First-principles data

We ran DD-PBE0 on HSE06 geometries on the O-Zr pair (Oᵢ–Zr_Hf) in m-HfO₂ (charge +1, spin 1/2, about C1 symmetry, nucleus: O with 1 O at 1.37 Å, 1 Zr at 2.18 Å and 2 Hf at 2.58 to 2.78 Å, part of the defect and with the most spin) (remark: this charge is never the stable one; the sign means little, as η is near 1) and found that its quadrupole coupling eQVzz/h of ¹⁷O is 14.4 MHz.